Computed values

r2SCAN predicts that K₄Mo₂O₆S₂·3H₂O in C2/c has a hydrogen 1s occupation number per atom of 0.4, a normalized first moment of the occupied H 1s projected density of states about the VBM of -6.71 eV, a sulfur 3p occupation number per atom of 4.8 and a normalized first moment of the occupied S 3p projected density of states about the VBM of -0.61 eV.